Calculated properties

Crystal; Symmetry; System; Theory; Remark; Result; lab value
rock-salt HfN; Fm-3m, cubic; -; r2SCAN; -; "rigidity modulus 166 GPa; Young's modulus of elasticity 416 GPa"; shear modulus 141 GPa (isotropic average), Young's modulus 530 GPa (fcc)
La3Cu3BiSb3; R3c; (10-10) surface; r2SCAN; may be polar; surface energy σ 0.99 J/m2; -
cadmium titanium nitride (CdTiN2); Pna21, orthorhombic; (210) surface plane; r2SCAN; may be polar; surface energy σ 1.68 J/m2; -
indium hafnium oxide (In8Hf2O15); C2/c, monoclinic; -; r2SCAN; -; magnetic moment per atom 0.00 μ_B/atom; -